[r²SCAN+rVV10] clean C54-TiSi2(001), surface Ti atom (bonded to H and 8 Si, and to C and Pt of the adsorbate; level with the adsorbate-free surface's top heavy atom) beside reacted Pt(MeCp)Me3 (split into C3H9Pt (on Si and Ti) and C6H7 (on Ti)), coverage 0.64 per nm² (remark: the thin slab distorts; the surface is metastable, as it has a lower form; other products may be lower): bond length Ti-H = 2.00 Å, shortest bond length Ti-Si = 2.56 Å, longest bond length Ti-Si = 2.96 Å, bond length Ti-C (to the adsorbate) = 2.34 Å, bond length Ti-Pt (to the adsorbate) = 2.94 Å